Simulation summary

compound & system & theory & remark & result \\
\hline
monolayer SnS₂ supported by a polar CuBiP₂S₆ monolayer & √3×√3-on-1×1 heterostructure, rotation angle θ = 30°, misfit strain in the polar layer, which is polarized toward the SnS₂ on its Cu-containing side & optB86b-vdW & not checked against measurements; this method probably binds layers somewhat too strongly & interlayer binding energy 20.40 meV Å⁻² \\
2H-WS₂ (space group P63/mmc) with Sb replacing 1% of the S atoms (3.7×10²⁰ cm⁻³) & layered bulk, periodic dopants (q = 0), undoped r2SCAN+rVV10 cell, w/o SOC & LAK on r2SCAN+rVV10 geometries & not checked against measurements & VBM energy of the doped crystal relative to the pristine VBM, after alignment at the host cores 0.050 eV; remaining spectral weight at the top of the valence band 97 %; Sb contribution to the valence band maximum 1.8 %; conduction-band shift ΔEc relative to the undoped crystal, aligned at the host cores 0.006 eV; retained spectral weight at the conduction band minimum (CBM) 98 %; Sb character at the bottom of the conduction band 0.4 % \\
HBr/anatase-TiO₂(001), clean surface & molecular adsorption, coverage 0.78 nm⁻² & r2SCAN+rVV10 & the real surface's reconstruction is left out; the surface is metastable, as it has a lower form; at best metastable, as a reacted form is lower in r2SCAN+rVV10; a bond of the surface opens & q_ads (Bader, net) 0.07 e; E_vac(after adsorption) − E_vac(before adsorption) -0.04 eV \\
transition state for the insertion reaction Sn(CH₃)₄ + SiHCl → Sn(SiHClCH₃)(CH₃)₃ in the gas phase & singlet pathway & ωB97X-D3(BJ) & - & length of the breaking Sn–C bond 2.38 Å; Sn–C Mayer BO (bond being broken) 0.54; length of the forming Sn–Si bond 2.71 Å; Mayer bond order between the bond-forming Sn and Si atoms 0.48; length of the forming Si–C bond 2.33 Å; Mayer bond order between the bond-forming Si and C atoms 0.58 \\